Crystal; Symmetry; System; Theory; Remark; Result; lab value
AlV3O6; R-3; -; HSE06; -; calculated band gap E_g 3.14 eV; -
Cs3Al11O18; P21/m; -; HSE06; -; calculated lowest direct bandgap 5.07 eV; -
MoNi12Zn3; P4/mmm, no. 123; -; r²SCAN; -; "shear modulus μ 91 GPa; Young's modulus 239 GPa"; -
Pd3PtInAl (120); Pmn2_1, no. 31; -; r2SCAN+rVV10; -; E_vac − E_F 4.82 eV; -
skutterudite Sn3Ir2Se3; R-3; (10-11) surface; r2SCAN+rVV10; -; E_vac − E_F 4.58 eV; -
Cu15O16; P-1, no. 2; -; r2SCAN+U+rVV10; -; "density 6.19 g/cm^3; formation energy ΔE_cp relative to the most competing phases 40 meV/atom; density of states at the Fermi level 0.08 per eV per atom"; -
TlZnBO3; P-1, no. 2; -; HSE06; -; calculated band gap E_g 3.84 eV; -
Ca2Ti5O9; P-1, no. 2; -; r2SCAN+U; -; average volume per atom 11.1 Å^3/atom; -
RbAg2NbS4; I222; -; r²SCAN; -; "density 4.15 g/cm^3; formation energy ΔE_cp relative to the most competing phases 43 meV/atom; cohesion energy 3.94 eV/atom"; -
HfInB; C2/m; no spin; r²SCAN; -; "density 10.39 g/cm^3; cohesion energy 5.57 eV/atom; density of states at the Fermi level 0.45 per eV per atom"; -
Mn9Al; P4/m, no. 83; -; r²SCAN; -; formation energy -0.05 eV/atom; -
Ba6Mo5O20(AsO4); P-1, no. 2; (001) surface plane, on: anion; r²SCAN; -; anion-site hydrogen adsorption energy ΔE_ads -2.52 eV; -
Cu3As; I4/mmm, no. 139; -; r²SCAN; -; formation energy 0.08 eV/atom; Cu3As (phase not stated): formation enthalpy -2.8 kcal/mol (298 K)
Ba2PdTiO6 (210); Fm-3m, no. 225; -; r2SCAN+rVV10; -; surface energy γ 1.54 J/m²; -
MoPt2-type VPt2; -; -; r²SCAN; -; "density 16.78 g/cm^3; formation energy ΔE_cp relative to the most competing phases -40 meV/atom; density of states at the Fermi level 0.54 per eV per atom"; -
Cs2Ca2BiSb; P4mm, no. 99; -; r2SCAN+rVV10; -; magnetic moment per atom 0.00 Bohr magnetons per atom; -
LiMgMnIn12Al2As16 (010); Fmm2, no. 42; -; r²SCAN; on the LiMgMnIn2As4 side of (010), with the saddle 0.72 eV below the gas; E_a(H2O(g) dissociative adsorption, r2SCAN) 0.00 eV; -
Al7As5Se3; Pmc2_1, no. 26; -; r2SCAN+rVV10; -; K_0 58 GPa; -
RbNb4O10; P-1, no. 2; -; r²SCAN; -; K_0 38 GPa; -
CoNi2 (110); Immm, no. 71; -; r²SCAN; -; surface energy γ 2.27 J/m²; -
Na4CaWN4; Cm, no. 8; -; r²SCAN; -; average volume per atom 16.7 Å^3/atom; -
ordered Hg0.2Cd0.8S; R3m, no. 160; -; HSE06+D3; -; "calculated lowest direct bandgap 1.58 eV; calculated SOC-corrected band gap 1.57 eV; density 5.48 g/cm^3; formation energy ΔE_cp relative to the most competing phases 4 meV/atom"; Hg0.2Cd0.8S (phase not stated): density 5.492 g/cm³ (orthorhombic, X-ray density from lattice parameters)
Nb3Ni2Si; Imma; -; r²SCAN; -; magnetic moment per atom 0.00 Bohr magnetons per atom; -
La2CoHfO6; P2_1/c, no. 14; -; r2SCAN+U; -; "shear modulus μ 74 GPa; Young's modulus 192 GPa"; -